Calculated properties

Q: What does HSE06 + Boltzmann transport with a constant mean free path give for TiRe (Pm-3m) (r2SCAN structure) (remark: not checked against measurements)?
A: The transverse orbital magnetoresistance Δρ/ρ (averaged over three axes, with field times mean free path at 100 T nm) is 0.29 %, the transverse orbital magnetoresistance Δρ/ρ (averaged over three axes, with field times mean free path at 1000 T nm) is 11 %, the longitudinal orbital magnetoresistance Δρ/ρ (averaged over three axes, with field times mean free path at 100 T nm) is 0.073 % and the longitudinal orbital magnetoresistance Δρ/ρ (averaged over three axes, with field times mean free path at 1000 T nm) is 1.8 %.

Task: estimate the r2SCAN + Boltzmann transport with a constant mean free path result for orthorhombic Ca-Pt-Ga compound CaPtGa (Pnma) (r²SCAN meta-GGA geometry, axes labelled c, a, b from longest to shortest) (remark: not checked against measurements).
Answer: transverse orbital magnetoresistance Δρ/ρ (averaged over three axes, with field times mean free path at 100 T nm) 4.0 %, transverse orbital magnetoresistance Δρ/ρ (averaged over three axes, with field times mean free path at 1000 T nm) 74 %, longitudinal orbital magnetoresistance Δρ/ρ (averaged over three axes, with field times mean free path at 100 T nm) 2.1 % and longitudinal orbital magnetoresistance Δρ/ρ (averaged over three axes, with field times mean free path at 1000 T nm) 34 %

Q: What does r2SCAN+SOC + Boltzmann transport with a constant mean free path give for tetragonal lutetium nickel phosphide (LuNi4P2) (P42/mnm) (r²SCAN geometry) (remark: not checked against measurements)?
A: The transverse orbital magnetoresistance Δρ/ρ (averaged over three axes, with field times mean free path at 100 T nm) is 3.8 %, the transverse orbital magnetoresistance Δρ/ρ (averaged over three axes, with field times mean free path at 1000 T nm) is 80 %, the longitudinal orbital magnetoresistance Δρ/ρ (averaged over three axes, with field times mean free path at 100 T nm) is 1.3 % and the longitudinal orbital magnetoresistance Δρ/ρ (averaged over three axes, with field times mean free path at 1000 T nm) is 18 %.

Task: estimate the r2SCAN + Boltzmann transport with a constant mean free path result for ScAu4 (I4/m) (r2SCAN structure) (remark: not checked against measurements).
Answer: transverse orbital magnetoresistance Δρ/ρ (averaged over three axes, with field times mean free path at 100 T nm) 1.2 %, transverse orbital magnetoresistance Δρ/ρ (averaged over three axes, with field times mean free path at 1000 T nm) 30 %, longitudinal orbital magnetoresistance Δρ/ρ (averaged over three axes, with field times mean free path at 100 T nm) 0.78 % and longitudinal orbital magnetoresistance Δρ/ρ (averaged over three axes, with field times mean free path at 1000 T nm) 19 %

Task: estimate the r2SCAN+SOC + Boltzmann transport with a constant mean free path result for LaNi2Al3 (Cmcm) (r2SCAN structure, axes c < b < a) (remark: not checked against measurements).
Answer: transverse orbital magnetoresistance Δρ/ρ (averaged over three axes, with field times mean free path at 100 T nm) 2.0 %, transverse orbital magnetoresistance Δρ/ρ (averaged over three axes, with field times mean free path at 1000 T nm) 53 %, longitudinal orbital magnetoresistance Δρ/ρ (averaged over three axes, with field times mean free path at 100 T nm) 1.0 % and longitudinal orbital magnetoresistance Δρ/ρ (averaged over three axes, with field times mean free path at 1000 T nm) 17 %

Q: What does PBEsol + Boltzmann transport with a constant mean free path give for tetragonal lanthanum rhodium germanide (LaRhGe3) (I4mm) (r²SCAN geometry) (remark: not checked against measurements)?
A: The transverse orbital magnetoresistance Δρ/ρ (averaged over three axes, with field times mean free path at 100 T nm) is 1.3 %, the transverse orbital magnetoresistance Δρ/ρ (averaged over three axes, with field times mean free path at 1000 T nm) is 37 %, the longitudinal orbital magnetoresistance Δρ/ρ (averaged over three axes, with field times mean free path at 100 T nm) is 0.65 % and the longitudinal orbital magnetoresistance Δρ/ρ (averaged over three axes, with field times mean free path at 1000 T nm) is 13 %.

Task: estimate the PBEsol + Boltzmann transport with a constant mean free path result for CsCl-type HfRu (r²SCAN geometry) (remark: not checked against measurements).
Answer: transverse orbital magnetoresistance Δρ/ρ (averaged over three axes, with field times mean free path at 100 T nm) 1.2 %, transverse orbital magnetoresistance Δρ/ρ (averaged over three axes, with field times mean free path at 1000 T nm) 39 %, longitudinal orbital magnetoresistance Δρ/ρ (averaged over three axes, with field times mean free path at 100 T nm) 0.062 % and longitudinal orbital magnetoresistance Δρ/ρ (averaged over three axes, with field times mean free path at 1000 T nm) 0.99 %

Q: What does PBEsol + Boltzmann transport with a constant mean free path give for orthorhombic lithium barium antimonide (Li4Ba3Sb4) (Immm) (r²SCAN geometry, a < b < c setting) (remark: not checked against measurements; without dispersion, so weakly bound layers or chains may lie too far apart; it has a gap, or nearly one, in some functional, so may be no metal)?
A: The transverse orbital magnetoresistance Δρ/ρ (averaged over three axes, with field times mean free path at 100 T nm) is 6.0 %, the transverse orbital magnetoresistance Δρ/ρ (averaged over three axes, with field times mean free path at 1000 T nm) is 170 %, the longitudinal orbital magnetoresistance Δρ/ρ (averaged over three axes, with field times mean free path at 100 T nm) is 1.8 % and the longitudinal orbital magnetoresistance Δρ/ρ (averaged over three axes, with field times mean free path at 1000 T nm) is 16 %.

Q: What does r2SCAN+SOC + Boltzmann transport with a constant mean free path give for hexagonal Li-Au-Sn compound LiAu3Sn4 (P63mc) (r²SCAN geometry) (remark: not checked against measurements)?
A: The transverse orbital magnetoresistance Δρ/ρ (averaged over three axes, with field times mean free path at 100 T nm) is 4.4 %, the transverse orbital magnetoresistance Δρ/ρ (averaged over three axes, with field times mean free path at 1000 T nm) is 95 %, the longitudinal orbital magnetoresistance Δρ/ρ (averaged over three axes, with field times mean free path at 100 T nm) is 0.80 % and the longitudinal orbital magnetoresistance Δρ/ρ (averaged over three axes, with field times mean free path at 1000 T nm) is 9.8 %.

Q: What does LAK + Boltzmann transport with a constant mean free path give for half-Heusler MgCuBi (F-43m) (r2SCAN structure) (remark: not checked against measurements)?
A: The transverse orbital magnetoresistance Δρ/ρ (averaged over three axes, with field times mean free path at 100 T nm) is 1.8 %, the transverse orbital magnetoresistance Δρ/ρ (averaged over three axes, with field times mean free path at 1000 T nm) is 64 %, the longitudinal orbital magnetoresistance Δρ/ρ (averaged over three axes, with field times mean free path at 100 T nm) is 1.4 % and the longitudinal orbital magnetoresistance Δρ/ρ (averaged over three axes, with field times mean free path at 1000 T nm) is 22 %.

Task: estimate the PBEsol + Boltzmann transport with a constant mean free path result for LaSn (Cmcm) (r2SCAN structure, axes c < a < b) (remark: not checked against measurements).
Answer: transverse orbital magnetoresistance Δρ/ρ (averaged over three axes, with field times mean free path at 100 T nm) 1.2 %, transverse orbital magnetoresistance Δρ/ρ (averaged over three axes, with field times mean free path at 1000 T nm) 41 %, longitudinal orbital magnetoresistance Δρ/ρ (averaged over three axes, with field times mean free path at 100 T nm) 0.56 % and longitudinal orbital magnetoresistance Δρ/ρ (averaged over three axes, with field times mean free path at 1000 T nm) 24 %

Q: What does r2SCAN + Boltzmann transport with a constant mean free path give for LaCoAl4 (Pmma) (r2SCAN structure, axes b < c < a) (remark: not checked against measurements)?
A: The transverse orbital magnetoresistance Δρ/ρ (averaged over three axes, with field times mean free path at 100 T nm) is 3.7 %, the transverse orbital magnetoresistance Δρ/ρ (averaged over three axes, with field times mean free path at 1000 T nm) is 88 %, the longitudinal orbital magnetoresistance Δρ/ρ (averaged over three axes, with field times mean free path at 100 T nm) is 0.94 % and the longitudinal orbital magnetoresistance Δρ/ρ (averaged over three axes, with field times mean free path at 1000 T nm) is 9.1 %.